First-principles data

Crystal	Space group	Theory	Average volume per atom [Å³/atom]
InSiS<sub>3</sub>	R-3	r2SCAN+rVV10	21.7
SrPd	Pm-3m	r²SCAN	25.4
Bi<sub>2</sub>Zr<sub>6</sub>O<sub>15</sub>	Pc	r²SCAN	12.8
BiTeSe	P-1	r2SCAN+rVV10	32.4